Compound; System; Functional; Remark; Result
amorphous Ga-Zn mixed oxide with a molar Ga-to-Zn ratio of 1:2; "Zn atom (neighbours O at 1.90, 1.95, 2.02 and 2.08 Å; nearest metal Zn at 2.99 Å; 4.97 Å from the defect) at an O vacancy (charge +1; the missing O was bonded to 2 Ga and 2 Zn; nearest metals Ga at 1.7 Å, Zn at 2.4 Å, Zn at 2.7 Å, Ga at 2.9 Å and Zn at 3.3 Å)"; DFT (r2SCAN); "not checked against measurements; a learned potential made the glass; it may ionize in a larger cell; the isotropic part lacks core polarization; this form is never the stable one in HSE06"; "Fermi contact term a_iso for ⁶⁷Zn 4.7 MHz; ⁶⁷Zn hyperfine principal value (smallest in magnitude) 4.3 MHz; intermediate-magnitude principal component of the zinc-67 hyperfine interaction 4.6 MHz; ⁶⁷Zn hyperfine tensor eigenvalue of greatest magnitude 5.0 MHz"
amorphous In-Ga-Zn-O (In:Ga:Zn = 1:3:6); "Zn atom (neighbours O at 1.97, 2.00, 2.05, 2.08 and 2.15 Å; nearest metal Zn at 2.78 Å; 4.03 Å from the defect) at interstitial H (charge 0; as H on metal; nearest metals Zn at 1.7 Å, Zn at 1.7 Å, Zn at 2.6 Å, Zn at 3.3 Å and Ga at 3.4 Å)"; HSE06 on r2SCAN geometries; "a learned potential made the glass; the structure isn't a minimum in HSE06; the isotropic part lacks core polarization; this form is never the stable one in HSE06"; "Fermi contact term a_iso for ⁶⁷Zn -22.4 MHz; ⁶⁷Zn hyperfine principal value (smallest in magnitude) -20.6 MHz; intermediate-magnitude principal component of the zinc-67 hyperfine interaction -21.4 MHz; ⁶⁷Zn hyperfine tensor eigenvalue of greatest magnitude -25.2 MHz"
amorphous In-Zn mixed oxide with a molar In-to-Zn ratio of 1:2; "Zn atom (neighbours O at 1.91, 1.94 and 1.94 Å; nearest metal In at 2.99 Å; 2.21 Å from the defect) at an O vacancy (charge +1; the missing O was bonded to 2 In and 2 Zn; nearest metals In at 1.7 Å, Zn at 2.2 Å, Zn at 2.5 Å, In at 2.6 Å and Zn at 2.9 Å)"; DFT (r2SCAN); "not checked against measurements; a learned potential made the glass; it may ionize in a larger cell; the isotropic part lacks core polarization; this form is never the stable one in HSE06"; "Fermi contact term a_iso for ⁶⁷Zn 52.7 MHz; ⁶⁷Zn hyperfine principal value (smallest in magnitude) 44.3 MHz; intermediate-magnitude principal component of the zinc-67 hyperfine interaction 48.2 MHz; ⁶⁷Zn hyperfine tensor eigenvalue of greatest magnitude 65.5 MHz"
low-density amorphous structure of InGaZnO4 at 5.24 grams per cubic centimetre; "Zn atom (neighbours O at 1.96, 1.98 and 1.98 Å; nearest metal Zn at 2.94 Å; 1.77 Å from the defect) at an O vacancy (charge +1; the missing O was bonded to 2 Ga and 1 Zn; nearest metals Zn at 1.8 Å, Ga at 1.8 Å, Ga at 2.8 Å, Ga at 3.7 Å and In at 3.9 Å)"; LAK on r2SCAN geometries; "not checked against measurements; a learned potential made the glass; the isotropic part lacks core polarization; this form is never the stable one in HSE06"; "Fermi contact term a_iso for ⁶⁷Zn 77.0 MHz; ⁶⁷Zn hyperfine principal value (smallest in magnitude) 69.0 MHz; intermediate-magnitude principal component of the zinc-67 hyperfine interaction 74.0 MHz; ⁶⁷Zn hyperfine tensor eigenvalue of greatest magnitude 87.0 MHz"
amorphous In-Ga-Zn-O (In:Ga:Zn = 2:1:1); "Zn atom (neighbours O at 1.90, 1.98 and 1.99 Å; H at 1.80 Å; nearest metal Zn at 2.70 Å; 1.8 Å from the defect) at an O vacancy holding one H (charge 0; as H on metal; the missing O was bonded to 1 In, 1 Ga and 1 Zn; nearest metals Zn at 2.0 Å, Ga at 2.2 Å, In at 2.2 Å, Ga at 3.0 Å and Zn at 3.5 Å)"; HSE06 on r2SCAN geometries; "not checked against measurements; a learned potential made the glass; the structure isn't a minimum in HSE06; it may ionize in a larger cell; the isotropic part lacks core polarization; this form is never the stable one in HSE06"; "Fermi contact term a_iso for ⁶⁷Zn 29.5 MHz; ⁶⁷Zn hyperfine principal value (smallest in magnitude) 26.4 MHz; intermediate-magnitude principal component of the zinc-67 hyperfine interaction 27.3 MHz; ⁶⁷Zn hyperfine tensor eigenvalue of greatest magnitude 35.0 MHz"
amorphous In-Ga-Zn-O (In:Ga:Zn = 1:3:2); "Zn atom (neighbours O at 1.90, 1.96, 1.98 and 2.05 Å; nearest metal Zn at 2.84 Å; 4.66 Å from the defect) at interstitial H (charge 0; as H on metal; nearest metals Zn at 1.6 Å, In at 2.2 Å, Ga at 2.5 Å, Ga at 3.1 Å and Ga at 3.2 Å)"; LAK on r2SCAN geometries; "a learned potential made the glass; the structure isn't a minimum in HSE06; the isotropic part lacks core polarization; this form is never the stable one in HSE06"; "Fermi contact term a_iso for ⁶⁷Zn -15.8 MHz; ⁶⁷Zn hyperfine principal value (smallest in magnitude) -8.4 MHz; intermediate-magnitude principal component of the zinc-67 hyperfine interaction -14.5 MHz; ⁶⁷Zn hyperfine tensor eigenvalue of greatest magnitude -24.6 MHz"
amorphous Ga-Zn mixed oxide with a molar Ga-to-Zn ratio of 5:1; "Zn atom (neighbours O at 1.92, 1.94 and 1.97 Å; nearest metal Ga at 3.10 Å; 4.38 Å from the defect) at an O vacancy (charge +1; the missing O was bonded to 3 Ga and 1 Zn; nearest metals Ga at 1.6 Å, Zn at 2.2 Å, Ga at 2.5 Å, Ga at 2.5 Å and Ga at 3.2 Å)"; DFT (r2SCAN); "not checked against measurements; a learned potential made the glass; the isotropic part lacks core polarization; this form is never the stable one in HSE06"; "Fermi contact term a_iso for ⁶⁷Zn 37.6 MHz; ⁶⁷Zn hyperfine principal value (smallest in magnitude) 36.3 MHz; intermediate-magnitude principal component of the zinc-67 hyperfine interaction 36.9 MHz; ⁶⁷Zn hyperfine tensor eigenvalue of greatest magnitude 39.5 MHz"
amorphous In-Ga-Zn oxide (In:Ga:Zn = 5:1:3); metal with the most spin at an O vacancy (charge +1); LAK on r2SCAN geometries; "not checked against measurements; a learned potential made the glass; the isotropic part lacks core polarization; such forms are almost never the stable ones; most sites may ionize in a larger cell"; "isotropic ⁶⁷Zn hyperfine coupling (mean over 4 sites where that is Zn) 324 MHz; isotropic ⁶⁷Zn hyperfine coupling (lowest of 4 sites where that is Zn) 258 MHz; isotropic ⁶⁷Zn hyperfine coupling (highest of 4 sites where that is Zn) 401 MHz; scatter (1σ) of the isotropic ⁶⁷Zn hyperfine coupling (over 4 sites where that is Zn) 75 MHz"
amorphous In-Zn oxide (In:Zn = 1:5); "Zn atom (neighbours O at 1.92, 1.96, 2.05 and 2.11 Å; H at 2.23 Å; nearest metal Zn at 2.97 Å; 2.23 Å from the defect) at interstitial H (charge 0; as H on metal; nearest metals Zn at 1.7 Å, Zn at 2.2 Å, Zn at 2.6 Å, In at 2.6 Å and Zn at 2.6 Å)"; HSE06 on r2SCAN geometries; "a learned potential made the glass; the isotropic part lacks core polarization; this form is never the stable one in HSE06"; "Fermi contact term a_iso for ⁶⁷Zn -19.4 MHz; ⁶⁷Zn hyperfine principal value (smallest in magnitude) -18.3 MHz; intermediate-magnitude principal component of the zinc-67 hyperfine interaction -18.8 MHz; ⁶⁷Zn hyperfine tensor eigenvalue of greatest magnitude -21.1 MHz"
amorphous Ga-Zn mixed oxide with a molar Ga-to-Zn ratio of 1:5; "Zn atom (neighbours O at 1.96, 1.99, 2.13 and 2.22 Å; H at 1.86 Å; nearest metal Zn at 2.77 Å; 1.86 Å from the defect) at an O vacancy holding one H (charge 0; as H on metal; the missing O was bonded to 4 Zn; nearest metals Zn at 1.9 Å, Zn at 1.9 Å, Zn at 1.9 Å, Zn at 2.7 Å and Zn at 2.9 Å)"; HSE06 on r2SCAN geometries; "not checked against measurements; a learned potential made the glass; it may ionize in a larger cell; the isotropic part lacks core polarization; this form is never the stable one in HSE06"; "Fermi contact term a_iso for ⁶⁷Zn 36.0 MHz; ⁶⁷Zn hyperfine principal value (smallest in magnitude) 33.9 MHz; intermediate-magnitude principal component of the zinc-67 hyperfine interaction 34.6 MHz; ⁶⁷Zn hyperfine tensor eigenvalue of greatest magnitude 39.5 MHz"
amorphous In-Ga-Zn-O (In:Ga:Zn = 1:1:4); "Zn atom (neighbours O at 1.90, 1.91 and 1.98 Å; nearest metal Zn at 2.86 Å; 2.0 Å from the defect) at an O vacancy (charge +1; the missing O was bonded to 4 Zn; nearest metals Zn at 1.8 Å, Zn at 1.9 Å, Zn at 2.0 Å, Zn at 2.3 Å and Ga at 3.5 Å)"; DFT (r2SCAN); "not checked against measurements; a learned potential made the glass; the isotropic part lacks core polarization; this form is never the stable one in HSE06"; "Fermi contact term a_iso for ⁶⁷Zn 25.2 MHz; ⁶⁷Zn hyperfine principal value (smallest in magnitude) 18.3 MHz; intermediate-magnitude principal component of the zinc-67 hyperfine interaction 20.1 MHz; ⁶⁷Zn hyperfine tensor eigenvalue of greatest magnitude 37.3 MHz"
amorphous In-Ga-Zn oxide (In:Ga:Zn = 1:1:2); "Zn atom (neighbours O at 1.90, 1.91 and 2.01 Å; nearest metal Ga at 2.84 Å; 1.97 Å from the defect) at an O vacancy (charge +1; the missing O was bonded to 1 Ga and 2 Zn; nearest metals Ga at 1.8 Å, Zn at 2.0 Å, Zn at 2.4 Å, Zn at 3.5 Å and Zn at 3.7 Å)"; HSE06 on r2SCAN geometries; "not checked against measurements; a learned potential made the glass; the isotropic part lacks core polarization; this form is never the stable one in HSE06"; "Fermi contact term a_iso for ⁶⁷Zn 78.6 MHz; ⁶⁷Zn hyperfine principal value (smallest in magnitude) 69.1 MHz; intermediate-magnitude principal component of the zinc-67 hyperfine interaction 75.1 MHz; ⁶⁷Zn hyperfine tensor eigenvalue of greatest magnitude 91.7 MHz"
amorphous In-Zn mixed oxide with a molar In-to-Zn ratio of 1:1; "Zn atom (neighbours O at 1.95, 1.97, 1.97 and 2.21 Å; H at 1.83 Å; nearest metal Zn at 2.83 Å; 1.83 Å from the defect) at interstitial H (charge 0; as H on metal; nearest metals Zn at 1.8 Å, Zn at 1.8 Å, In at 2.9 Å, In at 3.0 Å and Zn at 3.2 Å)"; LAK on r2SCAN geometries; "a learned potential made the glass; the structure isn't a minimum in HSE06; the isotropic part lacks core polarization; this form is never the stable one in HSE06"; "Fermi contact term a_iso for ⁶⁷Zn -39.6 MHz; ⁶⁷Zn hyperfine principal value (smallest in magnitude) -24.5 MHz; intermediate-magnitude principal component of the zinc-67 hyperfine interaction -43.1 MHz; ⁶⁷Zn hyperfine tensor eigenvalue of greatest magnitude -51.3 MHz"
amorphous In-Ga-Zn oxide (In:Ga:Zn = 3:1:2); "metal with the most spin at interstitial H (charge 0; with a neutral H atom or a hole on O)"; HSE06 on r2SCAN geometries; "a learned potential made the glass; the isotropic part lacks core polarization; such forms are almost never the stable ones; most sites ionize in HSE06"; "isotropic ⁶⁷Zn hyperfine coupling (mean over 8 sites where that is Zn) -42.0 MHz; isotropic ⁶⁷Zn hyperfine coupling (lowest of 8 sites where that is Zn) -94.0 MHz; isotropic ⁶⁷Zn hyperfine coupling (highest of 8 sites where that is Zn) -2.0 MHz; scatter (1σ) of the isotropic ⁶⁷Zn hyperfine coupling (over 8 sites where that is Zn) 29 MHz"
amorphous Ga-Zn mixed oxide with a molar Ga-to-Zn ratio of 1:1; "Zn atom (neighbours O at 1.94, 1.94, 1.98 and 2.15 Å; H at 1.87 Å; nearest metal Ga at 2.98 Å; 1.87 Å from the defect) at interstitial H (charge 0; as H on metal; nearest metals Zn at 1.8 Å, Zn at 1.9 Å, Zn at 3.0 Å, Ga at 3.2 Å and Zn at 3.3 Å)"; HSE06 on r2SCAN geometries; "a learned potential made the glass; the structure isn't a minimum in HSE06; the isotropic part lacks core polarization; this form is never the stable one in HSE06"; "Fermi contact term a_iso for ⁶⁷Zn -51.2 MHz; ⁶⁷Zn hyperfine principal value (smallest in magnitude) -38.2 MHz; intermediate-magnitude principal component of the zinc-67 hyperfine interaction -51.4 MHz; ⁶⁷Zn hyperfine tensor eigenvalue of greatest magnitude -64.0 MHz"
amorphous In-Ga-Zn-O (In:Ga:Zn = 2:1:3); "Zn atom (neighbours O at 1.88, 1.93 and 1.99 Å; H at 1.61 Å; nearest metal In at 2.94 Å; 1.61 Å from the defect) at interstitial H (charge 0; as H on metal; nearest metals Zn at 1.6 Å, Zn at 1.7 Å, Zn at 1.9 Å, Zn at 3.2 Å and Zn at 3.2 Å)"; HSE06 on r2SCAN geometries; "a learned potential made the glass; the structure isn't a minimum in HSE06; the isotropic part lacks core polarization; this form is never the stable one in HSE06"; "Fermi contact term a_iso for ⁶⁷Zn 24.2 MHz; ⁶⁷Zn hyperfine principal value (smallest in magnitude) 12.1 MHz; intermediate-magnitude principal component of the zinc-67 hyperfine interaction 15.4 MHz; ⁶⁷Zn hyperfine tensor eigenvalue of greatest magnitude 45.3 MHz"
amorphous In-Ga-Zn-O (In:Ga:Zn = 2:3:1); "Zn atom (neighbours O at 1.93, 1.95, 1.95 and 2.29 Å; H at 1.75 Å; nearest metal Ga at 2.88 Å; 1.75 Å from the defect) at interstitial H (charge 0; as H on metal; nearest metals Zn at 1.8 Å, Ga at 2.2 Å, In at 2.5 Å, Ga at 3.2 Å and Ga at 3.4 Å)"; LAK on r2SCAN geometries; "a learned potential made the glass; the structure isn't a minimum in HSE06; the isotropic part lacks core polarization; this form is never the stable one in HSE06"; "Fermi contact term a_iso for ⁶⁷Zn -38.5 MHz; ⁶⁷Zn hyperfine principal value (smallest in magnitude) -25.5 MHz; intermediate-magnitude principal component of the zinc-67 hyperfine interaction -41.4 MHz; ⁶⁷Zn hyperfine tensor eigenvalue of greatest magnitude -48.6 MHz"
amorphous Ga-Zn mixed oxide with a molar Ga-to-Zn ratio of 2:1; "Zn atom (neighbours O at 1.90, 1.90 and 1.95 Å; nearest metal Zn at 2.99 Å; 2.35 Å from the defect) at an O vacancy (charge +1; the missing O was bonded to 2 Ga and 1 Zn; nearest metals Ga at 1.8 Å, Zn at 2.4 Å, Ga at 3.0 Å, Ga at 3.1 Å and Ga at 3.2 Å)"; DFT (r2SCAN); "not checked against measurements; a learned potential made the glass; the isotropic part lacks core polarization; this form is never the stable one in HSE06"; "Fermi contact term a_iso for ⁶⁷Zn 6.7 MHz; ⁶⁷Zn hyperfine principal value (smallest in magnitude) 5.2 MHz; intermediate-magnitude principal component of the zinc-67 hyperfine interaction 6.0 MHz; ⁶⁷Zn hyperfine tensor eigenvalue of greatest magnitude 8.9 MHz"